Q: What does r2SCAN give for TiO$_2$-II [#60]?
A: The density is 4.33 g/cm³, the energy above competing phases is 8 meV/atom and the cohesive energy is 6.77 eV/atom.
Measurements on TiO2 (Pbcn) find a density of 4.39 g/cm³ (srilankite). Measurements on TiO2 (phase not stated) find a cohesive energy of 6.47 eV per atom.